According to PBEsol, Ge6 Ni6 U1 (space group P6/mmm, No. 191) has a density of states within about 0.4 eV of the Fermi level of 1.024 states/eV per atom, a spin polarisation near the Fermi level of 34.39 %, a shear modulus (Hill average) of 54.24 GPa, a Young's modulus (Hill average) of 146.4 GPa, an elastic constant C11 of 218.7 GPa and an elastic constant C12 of 132.7 GPa.
According to BEEF-vdW, S9 Ta1 Te1 W4 (space group R3m, No. 160) has a density of states within about 0.4 eV of the Fermi level of 0.167 states/eV per atom.
At the GAM level, ordered Sn1.5Si1.5C4 (space group R3m, No. 160) (under an applied pressure of 4.5 GPa) shows a density of states within about 0.4 eV of the Fermi level of 0.035 states/eV per atom.
According to PBEsol, Ba1 Ga2 Mg1 Zn1 (space group I-4m2, No. 119) has a density of states within about 0.4 eV of the Fermi level of 0.486 states/eV per atom.
According to optB88-vdW, Bi1 La2 Te1 (space group Cmme, No. 67) (biaxial ε∥ = +1.5%, (001) plane) has a density of states within about 0.4 eV of the Fermi level of 0.585 states/eV per atom.
At the r2SCAN+D3(BJ) level, O2 W1 (space group I4_1/a, No. 88) shows a density of states within about 0.4 eV of the Fermi level of 0.199 states/eV per atom.
According to rev-vdW-DF2, Sn3Ti2Se7Te3 (space group P3m1) has a density of states within about 0.4 eV of the Fermi level of 0.456 states/eV per atom.
At the HISS+SOC level, As1 Lu2 Te1 (space group P-6m2, No. 187) shows a density of states within about 0.4 eV of the Fermi level of 0.333 states/eV per atom.
At the mBEEF level, Ni2MnFe (space group Pmm2) shows a density of states within about 0.4 eV of the Fermi level of 0.755 states/eV per atom, a spin polarisation near the Fermi level of -31.61 % and a largest spin moment on one atom of 3.465 μB.
At the r2SCAN level, In1 Nb2 Pd1 V2 (space group Cmm2, No. 35) shows a density of states within about 0.4 eV of the Fermi level of 0.758 states/eV per atom.
According to PBEsol, As2 Cd1 Si1 (space group Ama2, No. 40) has a density of states within about 0.4 eV of the Fermi level of 0.185 states/eV per atom.
According to PBEsol, Nb2 P7 Si1 Ta2 (space group P1, No. 1) has a density of states within about 0.4 eV of the Fermi level of 0.310 states/eV per atom.